Computed values

At the HSE06+BSE level, BaF2 (barium fluoride) (P4/nmm) shows a binding energy of the first direct exciton of 1.224 eV, a first bright exciton energy EX of 7.255 eV and a refractive index at λ = 589 nm from the Bethe–Salpeter equation of 1.658. When BaF2 (Fm-3m) is measured, the refractive index is 1.49 (at 325 nm).